Simulation summary

Within r2SCAN, cleavage fracture along a (101̄0) sheet of Fe_i defects in hexagonal aluminium nitride [P6₃mc, No. 186] (wurtzite-type, 1 Fe per 4 planar primitive cells (1.62 at./nm²), electrically neutral cell, fracture through the 1.79 Å gap between atomic planes, Al and N in the outermost layer of each face) is found to have an unrelaxed separation energy at an opening displacement of 0.25 Å of 0.482 J/m2, an unrelaxed separation energy at an opening displacement of 0.45 Å of 1.185 J/m2, an unrelaxed separation energy at an opening displacement of 0.65 Å of 1.913 J/m2, an unrelaxed separation energy at an opening displacement of 0.9 Å of 2.721 J/m2, an unrelaxed separation energy at an opening displacement of 1.4 Å of 3.862 J/m2 and an unrelaxed separation energy at an opening displacement of 2.2 Å of 4.765 J/m2. (111) cleavage with S replacing Ir atoms at the fracture plane in cubic iridium [Fm3̄m, No. 225] (S coverage 3.91 atoms nm⁻² or 1 per 4 primitive 1×1 cells, no net cell charge, cleavage through a 2.22 Å interlayer gap) was studied in r2SCAN, where its decohesion energy for complete rigid separation equals 4.084 J/m2. Cleavage on the (100) plane of AlP [F-43m] (cut between atomic planes 1.37 Å apart, with Al outermost on one side and P on the other) was studied in r2SCAN, where its unrelaxed separation energy at an opening displacement of 0.15 Å equals 0.092 J/m2, its unrelaxed separation energy at an opening displacement of 0.3 Å equals 0.345 J/m2, its unrelaxed separation energy at an opening displacement of 0.45 Å equals 0.725 J/m2, its unrelaxed separation energy at an opening displacement of 0.6 Å equals 1.193 J/m2, its unrelaxed separation energy at an opening displacement of 0.76 Å equals 1.749 J/m2 and its unrelaxed separation energy at an opening displacement of 0.8 Å equals 1.889 J/m2. Within r2SCAN, cleavage through a sheet of Ta on Rh sites in the (111) plane of Rh [Fm-3m] (4.0 Ta per nm² or 1 per 4 primitive cells of the plane, neutral cell, cut between atomic planes 2.19 Å apart) (remark: r2SCAN probably overstates the clean faces' magnetism) is found to have an unrelaxed separation energy at an opening displacement of 2.2 Å of 4.600 J/m2 and a decohesion energy for complete rigid separation of 4.972 J/m2. Cleavage on the (10-10) plane of Cd [P63/mmc] (cut between atomic planes 1.71 Å apart) was studied in r2SCAN, where its unrelaxed separation energy at an opening displacement of 0.15 Å equals 0.045 J/m2, its unrelaxed separation energy at an opening displacement of 0.3 Å equals 0.152 J/m2, its unrelaxed separation energy at an opening displacement of 0.45 Å equals 0.288 J/m2, its unrelaxed separation energy at an opening displacement of 0.51 Å equals 0.345 J/m2, its unrelaxed separation energy at an opening displacement of 0.6 Å equals 0.431 J/m2 and its unrelaxed separation energy at an opening displacement of 0.8 Å equals 0.609 J/m2.